Computed values

With r2SCAN meta-GGA, we obtain for rhombohedral ClNa [R3m] (-1.5% biaxial strain in the (11-20) plane) an a-axis lattice constant of 4.384 Å, a length of lattice vector c of 40.81 Å, a mass density of 1.683 g/cm3, a mean nearest-neighbour distance of 2.657 Å, a shortest Cl nearest-neighbour distance of 2.647 Å and a longest Cl–neighbour distance in the first coordination sphere of 2.688 Å. In the lab, unstrained ClNa (halite, Fm-3m) shows a density of 2.16 g/cm³ (298 K).
With DFT-LDA, we obtain for monoclinic AlCu4Pt2 [C2/m] (on the lattice of Co2Cu4Al) a DOS within ~0.2 eV of EF of 0.322 states/eV per atom.
Calculations on Cu3Au-type Cu3Pd (+0.75% uniaxial strain along [110]) with r2SCAN+rVV10 (remark: doubtful: the k-mesh, or the interpolation on it, may be too coarse) yield a DOS within ~0.2 eV of EF of 0.363 states/eV per atom and a mean carrier speed at the Fermi energy of 7.257 10⁵ m/s.
With AM05, we obtain for O3-NaO2Sc [R-3m] (+4.5% shear strain between [0001] and [1-100]) a theoretical bandgap energy of 3.9 eV.
With r2SCAN meta-GGA, we obtain for triclinic B2CrV [P-1] a formation energy per atom of -0.7 eV/atom.
Calculations on orthorhombic AlBIn2N4 [Amm2] with PET-MAD-S 1.6 (machine-learned potential) yield an atomic volume of 11 Å3/atom.
With r2SCAN+D3(BJ)-ATM, we obtain for triclinic C5H10N10O2 [P-1] a theoretical bandgap energy of 3.6 eV.
With DFT (PBEsol), we obtain for rhombohedral Hg2Mg5Se7 [R3m] an atomic volume of 27 Å3/atom.
With rVV10, we obtain for VSn3S7Se [P3m1] (-2% biaxial strain in the (0001) plane) an atomic volume of 22 Å3/atom.
Calculations on orthorhombic As2Cr [Pnnm] (spins parallel) with TM yield a highest spin magnetic moment among all atomic sites of 1.986 Bohr magnetons.
Calculations on tetragonal Al3Ru2 [I4/mmm] (-1.5% biaxial strain in the (001) plane) with DFT (PBEsol) yield a DOS within ~0.2 eV of EF of 0.294 states/eV per atom, a strain energy per atom of 7.367 meV atom⁻¹ and an avg. in-plane stress (+ = tension) of -5.767 GPa.
With DFT (PBEsol), we obtain for trigonal F6KMnV [P312] a magnetic moment per atom of 0.8 μB per atom.
Calculations on tetragonal CoIrSi2V2 [P-4m2] (-2% uniaxial strain along [110]) with HSE06 hybrid DFT yield a mean strain normal to the load axis of 0.636 %.
With r2SCAN meta-GGA, we obtain for orthorhombic ordered Sn0.75Ge0.25O2 [Pmmm] (+0.5% biaxial strain in the (010) plane) a longest O–neighbour distance in the first coordination sphere of 2.129 Å and a perpendicular strain ε⊥ along the (010) normal of -0.205 %.
Calculations on rhombohedral LuNi2Ru6Sc3 [R3m] with PET-OMat-S (machine-learned potential) yield a formation energy per atom of -0.4 eV/atom.
With DFT (PBEsol), we obtain for AlNbCN [C2/m] an atomic volume of 10 Å3/atom.